First-principles data

| Crystal | Space group | Case | expt. | Method | Remark | Result |
|---|---|---|---|---|---|---|
| Ti2NbSi2 | P4/mbm | neutral Nb-on-Ti antisite, 30-atom cell | - | DFT (PBEsol) | - | electronic density of states near the Fermi level (within about 0.4 eV) 0.473 states/eV per atom |
| ordered Cd0.375Hg0.5Zn0.125S | Pm | neutral V_S (site 4 of 8), 32-atom supercell, referenced to the pure elements | - | SOGGA | doubtful: it includes the strain energy of another functional's geometry | formation enthalpy 1.77 eV |
| Ag2Mg4Pd | R-3m | Cd_Ag, on 1 of 8 sublattice sites | - | PET-MAD-S 1.6 (machine-learned potential) | - | ΔE_sub 0.33 eV |
| Cu2La4O | I4/mmm | (100) facet, 12.3 Å thick layer | - | HISS | - | computed E_gap 0.00 eV |
| As3B2In2P | Cm | neutral As_B (site 1 of 2), 32-atom supercell, referenced to the pure elements | - | vdW-DF3-opt1 | doubtful: it includes the strain energy of another functional's geometry | formation enthalpy 0.22 eV |
| ordered In0.75Ga0.25N | R-3m | (11-20) facet, 8.0 Å thick layer | - | optPBE-vdW | - | work function Φ 4.70 eV |
| Pd4CuSn | C2/m | (010) surface, 4.3 Å film | - | AM05 | doubtful: it includes the strain energy of another functional's geometry | surface formation energy 1.77 J m-2 |
| In5Sc3 | Cmmm | neutral Sc_In (site 3 of 3), 32-atom supercell | - | r²SCAN+SOC | - | electronic density of states near the Fermi level (within about 0.4 eV) 0.630 states/eV per atom |
| alpha-B | R-3m | - | B (β, R-3m): band gap = 1.5 eV (300 K) | HISS | - | computed largest energy gap near the Fermi level 2.203 eV; computed energy gap between occupied and unoccupied states 2.203 eV |
| Ag2ZnCl4 | I-4 | neutral Cl vacancy, 35-atom cell | - | DFT (PBEsol) | - | computed largest energy gap near the Fermi level 1.774 eV; computed energy gap between occupied and unoccupied states 0.030 eV |
| Fe4Ni | R-3m | - | - | DFT (r2SCAN) | - | electronic density of states near the Fermi level (within about 0.2 eV) 0.842 states/eV per atom; spin polarization ratio near the Fermi energy -68.64 %; largest local magnetic moment (spin contribution) 2.938 μB |
| Ba2Ga4PdPt3 | C222 | - | - | DFT (r2SCAN) | - | electronic density of states near the Fermi level (within about 0.4 eV) 0.501 states/eV per atom |